First-principles data

Crystal & Symmetry & Case & Theory & Remark & Surface energy [J/m2] \\
\hline
AgGaO2 & Pna21 & (100) surface, 13.6 Å film & SCAN+rVV10 & doubtful: it includes the strain energy of another functional's geometry & 1.13 \\
intermetallic Hf2Pt3 & I4/mmm & (0 0 1) slab, 7.3 Å film & N12 & doubtful: it includes the strain energy of another functional's geometry & 2.15 \\
AgGaS2 & Pna21 & (010) surface, 11.9 Å film & LDA & doubtful: it includes the strain energy of another functional's geometry & 0.50 \\
Ge5Si3C2 & Imm2 & (1 0 0) slab, 3.6 Å film & r2SCAN & - & 1.01 \\
strontium palladium copper arsenide (Sr2PdCuAs2) & P-6m2 & (11-20) slab, 8.4 Å film & LDA & doubtful: it includes the strain energy of another functional's geometry & 1.11 \\
VIrGa & P-62m & (10-10) surface, 6.2 Å film & PET-OMat-S (machine-learned potential) & - & 2.10 \\
rutile chromium dioxide & - & (1 0 0) slab, 8.8 Å film & r2SCAN & - & 1.32 \\
GdAu2Si2 & I4/mmm & (100) surface, 4.2 Å film & PBEsol & - & 1.26 \\
Y6N5F & C2/m & (0 1 0) slab, 5.2 Å film & HSE06 & doubtful: it includes the strain energy of another functional's geometry & 2.97 \\
Al2Ga3N3P2 & R3m & (11-20) slab, 5.1 Å film & PBEsol & - & 0.95 \\
V4W3Cr & P4/mmm & (110) surface, 4.3 Å film & PBEsol & - & 3.21 \\
IrK2Cl2Br4 & C2/m & (0 0 1) slab, 11.7 Å film & SevenNet-0 (machine-learned potential) & - & 0.05 \\